Simulation summary

HSE06 ΔSCF on r2SCAN+rVV10 geometries gives a surface Al atom (bonded to 3 O, and to C of the adsorbate; 0.6 Å above the adsorbate-free surface's top heavy atom) beside reacted AlHMe2 (split into CH3Al (on O), H (on Al) and CH3 (on Al)) on bare α-Al2O3(0001) (coverage 0.73 per nm²) (remark: its lab check passed, but had no case like this; other products may be lower) an Al 2p3/2 chemical shift referenced to the substrate's own Al 2p3/2 line of -1.09 eV.